Ca2YMgO [P4/mmm] by DFT (r2SCAN) => absorption cross section per unit volume of a small sphere in water from 400 to 700 nm 26 μm²/μm³, absorption cross section per unit volume of a small sphere in water from 700 to 1350 nm 8.6 μm²/μm³
Ca5Ir3O12 [P-62m] by DFT (r2SCAN) => average Bader volume per Ca atom 11.3 Å³, average Bader volume per Ir atom 12.4 Å³, average Bader volume per O atom 12.6 Å³
BaSc2O4 [Fd-3m] by DFT (r2SCAN) => barium 5p occupation number per atom 5.8, Ba 5p-band center vs. VBM (occupied states) -10.11 eV, scandium 3d occupation number per atom 1.2, Sc 3d-band center vs. VBM (occupied states) -2.31 eV, oxygen 2p occupation number per atom 5.1, O 2p-band center vs. VBM (occupied states) -1.80 eV
LiTlGeF6 [P312] by r2SCAN shifted to the HSE06 gap => direct absorption edge (α = 1 μm⁻¹) 6.44 eV, theoretical energy difference ΔE (absorption onset minus band gap) 0.22 eV, direct absorption edge (α = 10 μm⁻¹) 6.46 eV, direct-transition absorption coefficient α(589 nm) 0.00 per μm, maximum theoretical PV efficiency for a 0.5-micrometer-thick absorber (direct absorption only) 0.0 %
CmTeI [Pmmn] by r2SCAN+rVV10 shifted to the HSE06 gap => refractive index in the long-wavelength limit 2.54, high-frequency dielectric constant ε∞ 6.47, refractive index at 589 nm 2.88, long-wavelength birefringence 0.249, birefringence (λ = 589 nm) 0.474, direct absorption edge (α = 1 μm⁻¹) 2.56 eV
Mg6Ir7Al16 [Fm-3m] by DFT (r2SCAN) => reflectivity (450 nm) 41 %, reflectivity (550 nm) 51 %, reflectivity (633 nm) 51 %, reflectivity (650 nm) 54 %
InSb4F13 [I-4] by r2SCAN shifted to the HSE06 gap => refractive index in the long-wavelength limit 1.72, high-frequency dielectric constant ε∞ 2.97, refractive index at 589 nm 1.76, long-wavelength birefringence 0.026, birefringence (λ = 589 nm) 0.028, Abbe value 29
Na6PtAs2 [R-3m] by DFT (r2SCAN) => theoretical band gap Eg 0.3 eV